LDA gives AgGaSe2 (R-3m) an E_form of -0.3 eV/atom. Experiment gives AgGaSe2 (I-42d) a formation enthalpy of -239.4 kJ/mol (298 K, EMF).